{"compound": "CsEr2Ag3Te5", "space_group": "Cmcm", "system": "at 300 K", "method": "r2SCAN+rVV10", "median free path (heat carriers) [nm]": 29, "median speed (heat carriers) [km/s]": 1.4, "median lifetime (heat carriers) [ps]": 15}
{"compound": "STO", "space_group": "P21/m", "method": "r2SCAN", "isochoric specific heat at 298 K [J/(g K)]": 0.525}
{"compound": "ZnInGaSe3S", "space_group": "P1", "system": "for T = 600 K", "method": "r2SCAN+rVV10", "lattice thermal conductivity [W/(m K)]": 3.1, "isotopically pure lattice thermal conductivity [W/(m K)]": 3.1, "lattice thermal conductivity in 100 nm grains [W/(m K)]": 2.0, "lattice thermal diffusivity [mm²/s]": 1.9, "isochoric heat capacity [MJ/(m³ K)]": 1.65, "heat capacity weighted anharmonic linewidth percent of frequency": 2.6}
{"compound": "BaLa2ZnS5", "space_group": "I4/mcm", "system": "mobile electrons", "method": "HSE06 with spin–orbit coupling", "Seebeck coefficient at 300 K (doping 1e+18 per cm³) [μV/K]": -408, "Seebeck coefficient at 300 K (doping 1e+19 per cm³) [μV/K]": -217, "Seebeck coefficient at 300 K (doping 1e+20 per cm³) [μV/K]": -76, "Seebeck coefficient at 300 K (doping 1e+21 per cm³) [μV/K]": -21}
{"compound": "BaSrZrSnO6", "space_group": "F-43m", "system": "hole carriers", "method": "HSE06 with spin–orbit coupling", "Seebeck coefficient at 300 K (doping 1e+18 per cm³) [μV/K]": 726, "Seebeck coefficient at 300 K (doping 1e+19 per cm³) [μV/K]": 528, "Seebeck coefficient at 300 K (doping 1e+20 per cm³) [μV/K]": 332, "Seebeck coefficient at 300 K (doping 1e+21 per cm³) [μV/K]": 150}
{"compound": "Sr2AlVO5", "space_group": "Ima2", "method": "r2SCAN+U and HSE06", "elastic constant (C11) [GPa]": 186, "elastic constant (C12) [GPa]": 100, "elastic constant (C13) [GPa]": 81.0, "elastic constant (C22) [GPa]": 246, "elastic constant (C23) [GPa]": 85.0, "elastic constant (C33) [GPa]": 261}
{"compound": "SrMg3Si2", "space_group": "C2/m", "method": "HSE06 with spin–orbit coupling", "undoped Seebeck coefficient (300 K) [μV/K]": 12, "undoped Seebeck coefficient (600 K) [μV/K]": 25, "undoped Seebeck coefficient (900 K) [μV/K]": 39}
{"compound": "yttrium borate", "space_group": "Cmcm", "system": "for T = 600 K", "method": "r2SCAN", "cubic forces at classical thermal displacements percent of harmonic": 16, "four phonon percent of heat carrying phonons scattering": 7, "tunnelling percent of conductivity": 15}
{"compound": "PrZn3", "space_group": "Pnma", "method": "r2SCAN", "phonon-limited resistivity at 300 K [μΩ cm]": 91}
{"compound": "half-Heusler TaCoSn", "system": "for T = 300 K", "method": "r2SCAN", "median free path (heat carriers) [nm]": 56, "median speed (heat carriers) [km/s]": 2.7, "median lifetime (heat carriers) [ps]": 20}
{"compound": "La3Ru", "space_group": "Pnma", "method": "r2SCAN", "highest mode slope [cm-1/GPa]": 0.3, "highest mode Gruneisen parameter": 0.10, "least Gruneisen parameter of modes from 50 cm-1": -0.4, "bulk modulus [GPa]": 37}
{"compound": "CrB-type niobium monoboride", "method": "r2SCAN", "plasma energy [eV]": 4.9, "root mean square Fermi speed [×10⁶ m/s]": 0.68, "states of both spins at Fermi level [per eV per atom]": 0.23, "electron phonon coupling lambda": 0.25, "transport electron phonon coupling": 0.25, "phonon energy below which half of the transport coupling lies [meV]": 30}
{"compound": "Na4Ga3Si3O12Br sodalite", "method": "r2SCAN", "vibrational free energy (50 K) [meV/atom]": 76, "vibrational free energy (100 K) [meV/atom]": 74, "vibrational free energy (200 K) [meV/atom]": 63, "vibrational free energy (298 K) [meV/atom]": 46, "vibrational free energy (600 K) [meV/atom]": -42, "vibrational free energy (1000 K) [meV/atom]": -213}
{"compound": "Mg2AsPO7", "space_group": "Cm", "method": "r2SCAN", "remark": "has imaginary modes; without LO-TO splitting", "highest zone-center phonon [cm⁻¹]": 1094}
{"compound": "Cu3TaTeSe2S", "space_group": "Cm", "method": "r2SCAN", "elastic constant (C46) [GPa]": 2.2}
{"compound": "Mg3In2F8", "space_group": "C2/m", "system": "mobile electrons", "method": "r2SCAN with spin–orbit coupling", "Seebeck coefficient at 300 K (doping 1e+18 per cm³) [μV/K]": -581, "Seebeck coefficient at 300 K (doping 1e+19 per cm³) [μV/K]": -384, "Seebeck coefficient at 300 K (doping 1e+20 per cm³) [μV/K]": -196, "Seebeck coefficient at 300 K (doping 1e+21 per cm³) [μV/K]": -59}